Calculated properties

r²SCAN run on monoclinic bismuth copper oxide BiCuO3 in P21/c, temp. 600 K finished: κ_L ∥ a (within one 100 nm grain) = 1.5 W/(m K), phonon thermal conductivity in the b direction inside one 100 nm grain = 1.9 W/(m K), phonon thermal conductivity in the c direction inside one 100 nm grain = 0.84 W/(m K)
r²SCAN run on monoclinic SrBOF3 in P21/c, temp. 600 K finished: κ_L ∥ a (within one 100 nm grain) = 1.1 W/(m K), phonon thermal conductivity in the b direction inside one 100 nm grain = 0.86 W/(m K), phonon thermal conductivity in the c direction inside one 100 nm grain = 2.4 W/(m K)